{"formula": "Lu2S3", "sg": "R-3c", "xc": "HSE06@PBE", "calculated energy band gap [eV]": 3.56, "experiment": "band gap = 3.18 eV (corundum)"}
{"formula": "zinc-blende SiGe", "sg": "F-43m", "case": "(110) surface, 4.0 Å film, hydrogen-capped", "xc": "HSE06@PBE", "calculated energy band gap [eV]": 2.84, "experiment": "Si0.5Ge0.5 (alloy, amorphous): optical gap = 1.43 eV (film, hydrogenated a-Si,Ge:H, about 50 at.% Ge, magnetron sputtered, Tauc plot)"}
{"formula": "tellurium", "sg": "P3121", "case": "(0001) surface plane, thickness t = 6.0 Å", "xc": "PET-OMat-S+D3(BJ) (machine-learned potential)", "surface energy γ [J m⁻²]": 0.34}
{"formula": "Fe1 Pd1", "sg": "R-3m", "case": "Mn-on-Fe substitution, x_Mn = 6.25%", "xc": "PBE", "electronic DOS in a window of about ±0.4 eV centered on the Fermi energy [states/eV per atom]": 0.979, "spin polarisation of the electronic states near the Fermi level [%]": -63.96, "M_tot per cell [Bohr magnetons]": 51.6, "largest atomic spin magnetic moment [Bohr magnetons]": 3.647}
{"formula": "As3 Ga2 In3 Sb2", "sg": "R3m", "case": "(11-20) surface plane, thickness t = 8.6 Å", "xc": "PBEsol", "electron affinity (EA) [eV]": 3.96}
{"formula": "Pb2 S1 Se1", "sg": "P2/m", "case": "(110) surface plane, thickness t = 3.7 Å", "xc": "LDA", "remark": "doubtful: it includes the strain energy of another functional's geometry", "surface energy γ [J m⁻²]": 0.71}
{"formula": "scandium aluminate", "sg": "R-3", "xc": "PBEsol", "remark": "doubtful: it includes the strain energy of another functional's geometry", "enthalpy of formation [eV/atom]": -3.29}
{"formula": "W3S5Se", "sg": "Cm", "case": "sheet, 1 layer", "xc": "HSE06", "calculated Eg (direct) [eV]": 2.512}
{"formula": "MgZnSe2", "sg": "P3m1", "xc": "RPBE", "calculated largest energy gap near the Fermi level [eV]": 1.817, "calculated energy separation between the highest filled and lowest empty states [eV]": 1.817}
{"formula": "Mg4 O8 Pb1 Sn1", "sg": "F-43m", "xc": "PBEsol+D3(BJ)", "remark": "doubtful", "mh* (harmonic average over directions) [m_0]": 0.523}
{"formula": "nickel(II) oxide", "sg": "Fm-3m", "case": "(001) surface plane, thickness t = 10.2 Å", "xc": "PBEsol", "remark": "doubtful", "average nearest-neighbor distance [Å]": 1.971, "separation of the film's two opposite outermost atomic planes [Å]": 8.509, "minimum distance between any two atoms [Å]": 1.904}
{"formula": "Hf1 Zr3", "sg": "P63/mmc", "case": "(0001) surface plane, thickness t = 7.6 Å", "xc": "PBEsol", "electron work function [eV]": 4.36}
{"formula": "C16 Zr2Ni", "sg": "I4/mcm", "case": "(101) surface plane, thickness t = 10.0 Å", "xc": "r2SCAN", "surface energy γ [J m⁻²]": 1.86}
{"formula": "SrHfSb6", "sg": "P4/mmm", "xc": "PET-OMat-S (machine-learned potential)", "volume per atom [A^3/atom]": 27.3}
{"formula": "tin dioxide", "sg": "P63mc", "case": "two-dimensional structure, 3 layers thick", "xc": "rev-vdW-DF2", "remark": "doubtful", "electron affinity (EA) [eV]": 6.61, "experiment": "SnO2 (P42/mnm): electron affinity = 4.8 eV"}
{"formula": "Mo2 S1 Se3", "sg": "P3m1", "case": "neutral S interstitial, simulation box of 24 atoms", "xc": "GFN1-xTB (tight binding)", "remark": "doubtful: it relaxed to a cell whose proportions differ from the given one's by over 8%", "calculated largest energy gap near the Fermi level [eV]": 0.478, "calculated energy separation between the highest filled and lowest empty states [eV]": 0.478}
{"formula": "beta-gallium(III) selenide", "sg": "Cc", "case": "(010) surface plane, thickness t = 17.5 Å", "xc": "MACE-MPA-0 (machine-learned potential)", "surface energy γ [J m⁻²]": 0.27}
{"formula": "β-Ge3N4", "sg": "P63/m", "case": "(0001) surface, 7.8 Å film", "xc": "LDA", "IP [eV]": 6.07}
{"formula": "O12 Sc4 Ti3", "sg": "R-3", "xc": "SevenNet-0+D3(BJ) (machine-learned potential)", "volume per atom [A^3/atom]": 10.7}
{"formula": "C2 Mo1 N4 Ta4 W1", "sg": "Cm", "xc": "PET-MAD-S 1.6 (machine-learned potential)", "G_VRH [GPa]": 147.8, "aggregate Young's modulus Y (VRH) [GPa]": 378.5, "highest zone-center phonon frequency of the computed cell [1/cm]": 734.1, "mixing enthalpy with respect to Pm Ta2WCN2 and Pm Ta2MoCN2 [meV/atom]": -2.279, "VRH Poisson's ratio": 0.280, "aggregate compressional wave velocity VP [km s⁻¹]": 6.057}
{"formula": "disilicon dinitride oxide", "sg": "Cmc21", "case": "(010) surface plane, thickness t = 8.3 Å", "xc": "PET-OMat-S+D3(BJ) (machine-learned potential)", "surface energy γ [J m⁻²]": 2.33}
{"formula": "As1 Bi1 Br1 Na1", "sg": "R3m", "case": "two-dimensional structure, 2 layers thick", "xc": "PBE+D3(BJ)", "remark": "doubtful", "electron work function [eV]": 3.39}
{"formula": "vacancy-ordered double perovskite Rb2SnBr6", "sg": "Fm-3m", "xc": "PET-MAD-S 1.6 (machine-learned potential)", "volume per atom [A^3/atom]": 34.2}
{"formula": "delta-gallium selenide", "case": "two-dimensional structure, 2 layers thick", "xc": "r2SCAN+D3(BJ)-ATM", "electron affinity (EA) [eV]": 3.65, "experiment": "GaSe (phase not stated): electron affinity = 3.35 eV"}